Calculated properties

| crystal | symmetry | method | density of states within about 0.2 eV of the Fermi level [states/eV per atom] |
|---|---|---|---|
| A15 niobium stannide | #223 | revPBE | 1.472 |